Simulation summary

CsAgTiO3 [C2/c, #15] was studied in HSE06, where its calculated electronic band gap equals 3.19 eV.
Within PBE, Hf2SiO6 [C2/c] is found to have a total magnetic moment per atom of 0.00 μ_B/atom.